Calculated properties

Li2SnF6 (P-31m), +1% uniaxial strain along [11-20], other dimensions held
functional: GGA-PBE
CBM effective mass: 0.80 m_e

monoclinic Ge1 Hf5 N8 (Pm, no. 6)
functional: GGA-PBE
remark: doubtful
CBM effective mass: 0.45 m_e